DFT results

crystal, space group, system, functional, remark, result
Ti2N2O, Fmmm, -, r2SCAN meta-GGA, doubtful: two programs disagree under PBEsol, one-third of the trace of the high-frequency dielectric tensor 7.977; long-wavelength index of refraction (isotropic average) 2.824
Ba2CaSrTaNbO9, P3m1, -, r2SCAN meta-GGA, -, one-third of the trace of the high-frequency dielectric tensor 4.065; long-wavelength index of refraction (isotropic average) 2.016; optical birefringence (extraordinary minus ordinary) -0.071
ZnCN2, I-42d, -0.5% uniaxial strain along [110], r2SCAN+D3(BJ)-ATM, -, one-third of the trace of the high-frequency dielectric tensor 3.473; long-wavelength index of refraction (isotropic average) 1.864
CdLiVO4, Cmcm, at 5 GPa, DFT-LDA, -, one-third of the trace of the high-frequency dielectric tensor 4.232; long-wavelength index of refraction (isotropic average) 2.057
Be2Cd2ZnTe5, R3m, -, GGA-PBEsol, doubtful, one-third of the trace of the high-frequency dielectric tensor 8.436; long-wavelength index of refraction (isotropic average) 2.905
NbRhGe, F-43m, +1.5% axial strain along [110] at fixed cross-section, GGA-PBEsol, doubtful, one-third of the trace of the high-frequency dielectric tensor 22.92; long-wavelength index of refraction (isotropic average) 4.788
Cs3RbLi2P2, Pm, +1.5% uniaxial deformation along [100], r2SCAN+D3(BJ)-ATM, -, one-third of the trace of the high-frequency dielectric tensor 5.451; long-wavelength index of refraction (isotropic average) 2.335
Mg3CdTeS3, R3m, -, r2SCAN meta-GGA, -, one-third of the trace of the high-frequency dielectric tensor 4.548; long-wavelength index of refraction (isotropic average) 2.132; optical birefringence (extraordinary minus ordinary) 0.025